DFT results

| Formula | Space group | System | Method | Remark | Result |
|---|---|---|---|---|---|
| FePd4Mg5 | P4/mmm, tetragonal | - | DFT (LDA) | - | spin polarization around the Fermi energy -25.27 %; largest single-site spin moment (m_max) 2.528 μ_B |
| Ag2ZnSiS4 | Pc | - | N12 | - | orientationally averaged effective hole mass (harmonic average) 0.980 m_0 |
| PtPd2Ti3Ge2Si | Amm2, orthorhombic | - | DFT-r2SCAN | - | maximum first-shell bond length around palladium 2.488 angstrom |
| CTe2 | Pnma, orthorhombic | - | BEEF-vdW | - | calculated E_gap 1.48 eV |
| La4Si2O | I4/mmm, tetragonal | - | MACE-MPA-0 (machine-learned potential) | - | bulk elastic modulus 59 GPa |
| NbSeTe | - | freestanding sheet, keeping the MoSeTe lattice | DFT (LDA) | doubtful | vacuum work function 5.08 eV |
| Hf3Si3N8 | C2, monoclinic | - | DFT-r2SCAN | - | mean atomic volume 11.6 Å³/atom |
| YScAl2N4 | I-4m2 | - | M11 | - | calculated E_gap 7.15 eV |